Simulation summary

Q: What does DFT (r2SCAN) give for H-substituted cubic SrTiO$_3$ (Pm-3m) ([H] = 6.2×10²⁰ cm⁻³, 1.23% of O sites) (neutral dopants in a periodic supercell, undoped r2SCAN lattice parameters) (remark: the same calculation in HSE06 missed its lab check)?
A: The change from spin-orbit coupling in the optical effective mass (undoped host with as many electrons in rigid bands) is 2 %.